{"compound": "InGaZnO4 (amorphous)", "system": "O atom (bonded to 1 In, 1 Ga and 2 Zn; 2.94 Å from the defect) at an O vacancy (charge 0; the missing O was bonded to 1 In and 3 Zn; nearest metals Zn at 1.6 Å, Zn at 1.8 Å, In at 1.9 Å, Zn at 2.5 Å and Ga at 3.3 Å)", "method": "r2SCAN", "remark": "not checked against measurements; a learned potential made the glass; with the core hole its sign may differ", "ΔEB(O 1s, initial state) with respect to the pristine-film O average [eV]": 0.26, "defect-induced initial-state shift in the O 1s binding energy of the same atom [eV]": -0.24}